Computed values

When Mn solute at the Σ5(210)[001] STGB in fcc Cu (one segregated atom for every 0.86 nm² of boundary) is calculated with RPBE (remark: the same calculation in r2SCAN missed its lab check), the segregation energy from a substitutional site in bulk Cu (negative if bound) (most stable site) is -0.18 eV.